α-AlF3 (R-3c), Sn on Al's site by DD-RSH-CAM => r_min(Sn–F), charge state q = +1 1.91 Å, Sn dopant offset from the lattice site at q = +1 0.00 Å, r_min(Sn–F), charge state q = 0 2.05 Å, Sn dopant offset from the lattice site at q = 0 0.01 Å, r_min(Sn–F), charge state q = -1 2.18 Å, Sn dopant offset from the lattice site at q = -1 0.34 Å
rutile F2Mg (P4_2/mnm), Sn-for-Mg substitution by HSE => r_min(Sn–F), charge state q = -1 2.27 Å, Sn dopant offset from the lattice site at q = -1 0.05 Å
orthorhombic F3Y, Sn-for-Y substitution by HSE => r_min(Sn–F), charge state q = -3 2.22 Å, Sn dopant offset from the lattice site at q = -3 0.49 Å